Calculations on the recoil ejection of SiCl3 from the surface of HCl-modified H-Si(111) (originally one H on each top Si, 3.5 HCl/nm² added) (SiCl₃ with 1 Si-Si bond to the surface given a translational kick straight out along the normal, its Si starting 1.10 Å under the highest atom, in a 1.15 nm² cell at 0 K) with r2SCAN molecular dynamics (remark: not checked against measurements) yield a kinetic energy left in the outward centre-of-mass motion of SiCl₃ once free of the surface, estimated for a recoil of 3.779 eV of 0.00 eV, a kinetic energy left in the outward centre-of-mass motion of SiCl₃ once free of the surface, estimated for a recoil of 3.987 eV of 0.13 eV and a kinetic energy left in the outward centre-of-mass motion of SiCl₃ once free of the surface, estimated for a recoil of 4.206 eV of 0.30 eV.